DFT results

When Zr2MoGa2 (space group P4/mbm) is calculated with PET-OMAD-S (machine-learned potential) (remark: without LO-TO splitting), the highest optical phonon frequency at Γ is 295 1/cm.
When BaSrMg2Si2 (space group P4mm) is calculated with DFT-LDA, the D(E) averaged from about 0.2 eV below to about 0.2 eV above EF is 0.100 states/eV per atom.
We ran HSE12s on monoclinic Au2 Ga2 Pd3 (space group C2/m) (-3% uniaxial strain along [001]) (remark: doubtful: the cells may differ in a second way, such as a distortion that only some of them made, so their differences needn't come from the stated change) and found that its volume per atom is 15.9 Å3/atom.
We ran AK13 on tetragonal Ba1 Ir1 K2 O4 (space group I-4m2) (-1% biaxial strain in the (001) plane) and found that its magnetic moment per atom is 0.00 μB per atom.
We ran DFT (PBEsol) on rhombohedral Fe4 Ga3 Zn1 (space group R-3m) and found that its E_form is -0.06 eV per atom.
We ran HSE06 hybrid DFT on tetragonal Ir7 Ni1 (space group I4/mmm) and found that its calculated bandgap energy is 0.00 eV.
We ran mBEEF on Sc4As2SbSe (space group P2/m) (+2.4% biaxial strain in the (001) plane) and found that its D(E) averaged from about 0.2 eV below to about 0.2 eV above EF is 0.300 states/eV per atom.
We ran MVS on rhombohedral Cl1 F6 Na1 (space group R-3) and found that its photon energy at which the absorption coefficient reaches 10 μm⁻¹ is 3.575 eV, its power reflection coefficient at 589 nm is 9.721 %, its real refractive index (589 nm) is 1.906, its 589 nm extinction coefficient is 0.000, its real refractive index (193 nm) is 1.486 and its 193 nm extinction coefficient is 0.338.